{"formula": "LiSb3O4Br2", "sg": "Amm2", "xc": "r2SCAN", "bulk modulus K [GPa]": 53}
{"formula": "LaCrO4(OH)", "sg": "P21/c", "xc": "r2SCAN", "bulk modulus K [GPa]": 74}
{"formula": "LaCoSn3", "sg": "I4mm", "xc": "r2SCAN", "bulk modulus K [GPa]": 79}
{"formula": "Sc6Os7Al16", "sg": "Fm-3m", "xc": "r2SCAN", "bulk modulus K [GPa]": 151}
{"formula": "Sc4IrAg3", "sg": "P4/mmm", "xc": "r2SCAN", "bulk modulus K [GPa]": 103}
{"formula": "ordered CoSb0.25As0.75", "sg": "Pm", "xc": "r2SCAN", "bulk modulus K [GPa]": 117}
{"formula": "SnTe2", "sg": "P-3m1", "xc": "r²SCAN+rVV10", "bulk modulus K [GPa]": 25}
{"formula": "Ni2Pt3", "sg": "R-3m", "xc": "r2SCAN", "bulk modulus K [GPa]": 231}